Computed values

crystal; space group; system; theory; volume [A^3/atom]
CuC2N3; Pnma; +1% biaxial strain in the (001) plane; DFT (r2SCAN); 13.7